DFT results

Calculations on Ba8 Hf8 O25 [Pmmm] with DFT-r2SCAN yield a hole self-trapping energy of 0.57 eV and a depth of the self-trapped hole's level of 1.46 eV.
Calculations on Re2O7 [R-3] with DFT-HSE06 yield a theoretical band gap of 5.0 eV.